Simulation summary

Y₂Fe₂CSi₂ (space group C2/m), under 1.5 GPa by PET-OMat-S (machine-learned potential) -> lowest zone-centre optic mode frequency (negative when imaginary) 154.7 cm⁻¹
Sr₂ThLi₂S₅ (space group C2/m) by HSE -> theoretical direct band gap 2.755 eV
NbPd₂ (space group Immm) by HSE -> lowest zone-centre optic mode frequency (negative when imaginary) 135.6 cm⁻¹
FrCdICl₂ (space group P4/mmm) by optPBE-vdW -> conduction-band effective mass 0.17 m_e
In₂GaSb₃ (space group P3m1) by MN12-SX -> theoretical band gap Eg 0.00 eV
SrMg2H6 (space group P-31m) by r²SCAN (remark: doubtful) -> hole eff. mass (directional harmonic avg.) 0.963 m_e
Sc₃InAl₂N₆ (space group Pmmm) by N12 -> mean atomic volume 10.4 Å^3/atom
Ag₃BiSe₄ (space group C2/m) by MACE-MPA-0 (machine-learned potential) -> mean atomic volume 23.8 Å^3/atom
AlN (space group F-43m), +2% isotropic strain within the (001) plane by DFT-LDA -> strain energy per atom 6.798 meV per atom, mean in-plane stress σ∥ (positive = tensile) 5.195 GPa
Hg2Pb5S4Se3 (space group R3m) by HISS -> theoretical band gap Eg 1.34 eV
WNbS₂Se₂ (space group P-6m2) by GFN1-xTB (tight binding) -> average DOS within approximately ±0.2 eV of the Fermi level 0.844 states/eV per atom
L10 VIr (space group P4/mmm), +1% isotropic strain within the (100) plane by r²SCAN -> average DOS within approximately ±0.2 eV of the Fermi level 1.054 states/eV per atom, average band velocity magnitude at EF 4.548 10⁵ m/s, strain energy per atom 5.087 meV per atom, mean in-plane stress σ∥ (positive = tensile) 5.713 GPa
YIn3GaN5 (space group R3m) by SOGGA -> theoretical direct band gap 0.291 eV
CaRhSn3 (space group I4mm) by HSE -> average DOS within approximately ±0.2 eV of the Fermi level 0.306 states/eV per atom
Rb₂HgTe (space group Fm-3m) by GGA-PBEsol -> formation energy -0.72 eV atom⁻¹
Rb6OTe2 (space group Fm-3m) by GGA-PBEsol -> theoretical band gap Eg 1.39 eV
tetragonal YNbO₄ (space group I4₁/a) by WC (remark: doubtful: it includes the strain energy of another functional's geometry) -> formation energy -3.33 eV atom⁻¹
CsK₃AuCl₃ (space group Pm-3m), +3% isotropic strain within the (111) plane by GGA-PBEsol -> lowest zone-centre optic mode frequency (negative when imaginary) 20.04 cm⁻¹, direction-averaged optical dielectric constant 2.710, directionally averaged long-wavelength refractive index 1.646, birefringence n∥ − n⊥ relative to the optic axis -0.005
Cs₂MoO₂S₂ (space group C2/c), -3.6% isotropic strain within the (001) plane by MACE-MPA-0 (machine-learned potential) -> strain energy per atom 6.752 meV per atom, mean in-plane stress σ∥ (positive = tensile) -1.025 GPa
InGaMgO₄ (space group Imma) by r2SCAN+D4 -> lowest zone-centre optic mode frequency (negative when imaginary) 97.61 cm⁻¹, direction-averaged optical dielectric constant 3.572, directionally averaged long-wavelength refractive index 1.890
Ni₇Ge (space group Fm-3m), +1.2% isotropic strain within the (001) plane by GGA-PBEsol -> total magnetic moment per atom 0.32 μ_B/atom
KPt₂Se₃ (space group R-3m) by GGA-PBEsol -> theoretical direct band gap 0.863 eV
Ag₂CdTiS₂Se₂ (space group Fmm2) by DFT-LDA -> theoretical band gap Eg 0.42 eV
Ga₂AlBAs₄ (space group R3m) by GGA-PBEsol (remark: without LO-TO splitting) -> top zone-centre optical mode 624 cm⁻¹